| Compound | Case | Functional | Intrinsic atomic orbital (IAO) charge on the Si center [e] | net atomic charge of the leaving Si from IAO population analysis [e] |
|---|---|---|---|---|
| the third transition state in the aqueous cleavage of the Si-Si bond of Si(OH)-Si at a corner of a ten-atom cage cut from silicon and capped with H, as on a (111) face (a cluster model of silicon) by F⁻ with NH4⁺ | 3 further explicit waters, etchant at 1 mol/L, its parts already together, associative path; at this point: H transfer | ωB97M-V/SMD//B3LYP-D4 | 1.14 | -0.13 |